First-principles data

When Pnma Ru2Si(001) on I4/mmm Th2N2Te(102) is calculated with r2SCAN+rVV10 (remark: this method failed a lab check: work of separation), the work of separation is 1.68 J/m².

When a film of orthorhombic TiSi(001) on cubic InSb(110) is calculated with r2SCAN+rVV10 with HSE06 band edges (remark: this method failed a lab check: a barrier's change between two metals on one substrate), the electron barrier is -0.29 eV and the hole barrier is 0.38 eV.